First-principles data

* cubic TlBi (space group #216), (110) slab, 4.8 Å film: PBEsol+D3 electron affinity χ 3.67 eV
* orthorhombic ordered InSe0.5S0.5 (space group #31), (100) slab, 4.1 Å film: PBE0@PBE electron affinity χ 3.96 eV
* InAlP2 (space group P3m1), (11-20) surface, 18.0 Å film: GGA-PBEsol electron affinity χ 4.02 eV
* monoclinic GeSiN2O (space group #9), (010) slab, 8.5 Å film: DFT-LDA electron affinity χ 4.27 eV
* 2H-CuScO2 (space group P63/mmc), (11-20) surface, 4.8 Å film: GGA-PBE electron affinity χ 1.81 eV
* InGa2SbAs2 (space group P3m1), (11-20) surface, 8.6 Å film: HSE electron affinity χ 3.72 eV
* monoclinic GeSi2N4 (space group #11), (001) slab, 13.6 Å film: GGA-PBE electron affinity χ 4.41 eV
* wolframite-type magnesium tungstate, (001) slab, 5.0 Å film: GGA-PBEsol electron affinity χ 3.35 eV
* monoclinic Y2ScNbO7 (space group #8), (010) slab, 9.6 Å film: GGA-PBE electron affinity χ 1.88 eV
* Sc2BiO4Br, (101) film, about 7 Å thick (on the ordered crystal's own axes): r²SCAN electron affinity χ 2.33 eV
* TiO2 (space group Pnma), (010) surface, 9.4 Å film: r²SCAN electron affinity χ 4.34 eV; vs experiment: TiO2 (rutile, P42/mnm): electron affinity 4 eV
* tetragonal Cd3SeTe2 (space group #119), (100) slab, 9.0 Å film: AM05 electron affinity χ 3.71 eV
* hexagonal tin (Sn) (space group #194), (0001) slab, 3.8 Å film, hydrogen-capped: DFT-LDA electron affinity χ 4.22 eV
* monoclinic TaReS4 (space group #6), sheet, 1 layer: r2SCAN+rVV10 electron affinity χ 4.46 eV
* monoclinic ZnCd2Hg3S3Te3 (space group #8), (010) slab, 19.5 Å film: r2SCAN+rVV10 electron affinity χ 5.03 eV
* 12R-lead iodide, sheet, 1 layer: LAK electron affinity χ 3.44 eV
* rhombohedral ordered In0.5Ga0.5S (space group #160), sheet, 1 layer: PBE+D3(BJ) (remark: doubtful) electron affinity χ 4.54 eV
* diamond cubic silicon (space group #227), (111) slab, 9.4 Å film, hydrogen-capped: SCAN electron affinity χ 3.64 eV
* ZrTiO4 (space group Pmn21), (100) surface, 7.8 Å film: HSE electron affinity χ 2.87 eV
* arsenic triselenide (As2Se3), sheet: PBE+D3(BJ) electron affinity χ 3.39 eV
* α-cristobalite SiO2 (space group P41212), (001) surface, 7.1 Å film: SCAN electron affinity χ 4.56 eV; vs experiment: SiO2 (amorphous): electron affinity 0.9 eV (300 K, approximate)
* InGaAlSb3 (space group P3m1), (11-20) surface, 4.4 Å film: HSE electron affinity χ 3.55 eV
* trigonal Ga2AlBAs4 (space group #156), (11-20) slab, 9.6 Å film: PBE+D3(BJ) electron affinity χ 4.11 eV
* GeSi5 (space group P3m1), (11-20) surface, 5.9 Å film, hydrogen-capped: r2SCAN+rVV10 electron affinity χ 3.24 eV